* GaSe/HgI₂ bilayer: r2SCAN+rVV10 interlayer binding energy per unit area 9.31 meV/Å^2, interlayer distance d 3.62 Å, interfacial dipole shift -0.0467 eV
* Mo₂N(001) (I4₁/amd)/RuSe₂(100) (Pa3̄) interface: r2SCAN+rVV10 shortest nearest-neighbor distance across the interface 2.50 Å, interface dipole (ID) -1.03 eV
* FePt(101) (P4/mmm)/AgAlSe₂(101) (I4̄2d) interface: r2SCAN+rVV10 shortest nearest-neighbor distance across the interface 2.50 Å, interface dipole (ID) 0.216 eV
* SrCaSi(001) (Pnma)/RuAl₂(101) (Fddd) interface: r2SCAN+rVV10 ideal work of separation 1.69 J m-2, shortest nearest-neighbor distance across the interface 2.65 Å, interface dipole (ID) -2.64 eV
* I4/mcm W5Si3(110) on P42/nmc Nb4O5(100): r2SCAN+rVV10 ideal work of separation 3.93 J m-2, shortest nearest-neighbor distance across the interface 2.08 Å, Φ(W₅Si₃) − Φ(Nb₄O₅) 0.764 eV
* LaMg(100) (Pm3̄m)/BaSb₂O₆(101̄1) (P3̄1m) interface: r2SCAN+rVV10 with HSE06 band edges (remark: this method failed a lab check: a barrier's change between two metals on one substrate) electron barrier height 0.563 eV, hole barrier height 4.30 eV
* Co₃Ag/a-Al₂O₃ interface: r2SCAN (remark: a learned potential made the glass; this method failed a lab check: effective work function on HfO₂) effective workfunction Φ_eff 4.17 eV
* P63/mmc Mg(10-10) on Pmn21 Cu3PSe4(010), fit 2: r2SCAN+rVV10 with HSE06 band edges (remark: this method failed a lab check: a barrier's change between two metals on one substrate) electron barrier height 0.606 eV, hole barrier height 0.465 eV